Simulation summary

* ordered AlTe0.25Se0.5S0.25 [No. 156], (0001)-plane biaxial strain: +1.5%, cell clamped out of plane: PBE+D3(BJ) average distance from each atom to its closest neighbor 2.487 angstrom, shortest Te nearest-neighbour distance 2.618 angstrom, maximum first-shell bond length around tellurium 2.618 angstrom
* SrPbHf2O6 [No. 25], +3% (001) biaxial strain: LDA computed bandgap 2.83 eV
* Ca2RuSnO6 [No. 87], constrained to the Sr2RuSnO6 lattice: PBEsol computed bandgap 0.00 eV
* HfSSe [No. 164], under an applied pressure of 4 GPa: PET-OMat-S+D3(BJ) (machine-learned potential) cell volume per atom 21.1 Å³ per atom
* B2 CuPd, +2% (001) biaxial strain: AM05 lowest zone-center optical phonon frequency (negative if imaginary) 210.4 cm⁻¹
* Y3Sc2GaN6 [No. 8]: PBE CBM effective mass 0.25 m_e
* D023 ZrAl3 [No. 139], under an applied pressure of 15 GPa: r2SCAN DOS within ~0.2 eV of E_F 0.237 states/eV per atom
* Ni4CuAl5 [P-6m2]: PBEsol cell volume per atom 12.4 Å³ per atom
* TaWMo2Se8 [P-6m2], -0.8% biaxial strain in the (0001) plane: LDA DOS within ~0.4 eV of E_F 0.203 states/eV per atom
* TaSe2, sheet, +2% uniaxial strain in its plane, at right angles to a shortest lattice vector: PW91 computed bandgap 0.00 eV
* FePtNi2 [P2/m]: PBEsol magnetic moment 1.16 μB per atom
* Li2AgSn [No. 216]: RPBE DOS within ~0.2 eV of E_F 0.254 states/eV per atom, average band velocity magnitude at E_F 10.50 10⁵ m/s
* ordered In0.5Ga0.5Se [No. 187]: SevenNet-l3i5+D3(BJ) (machine-learned potential) cell volume per atom 27.2 Å³ per atom
* α-quartz GeO2 [P3221], at 3 GPa: PBEsol lattice parameter a 4.835 angstrom, c lattice constant 5.626 angstrom, density 4.576 g/cm³, relative volume change -7.062 %; vs measured: GeO2 (hexagonal, P3121) at ambient pressure: a = 4.982, c = 5.659 Å; GeO2 (hexagonal, α-quartz type, P3121) at ambient pressure: density 4.228 g/cm³
* ordered InSb0.25As0.5P0.25 [No. 111]: PBEsol E_form -0.14 eV per atom
* ordered In0.25Al0.5Ga0.25P0.25As0.75 [No. 6]: PBEsol cell volume per atom 23.3 Å³ per atom